We ran r2SCAN+rVV10 shifted to the HSE06 gap on triclinic C$_{22}$H$_{30}$MgO$_{10}$ (P$\bar{1}$, triclinic) and found that its refractive index at 589 nm at 38° to the c axis is 1.54, its index of refraction at 48° to the b-axis for a wavelength of 589 nm is 1.73 and its n (λ = 589 nm, E at 35° to a) is 1.76.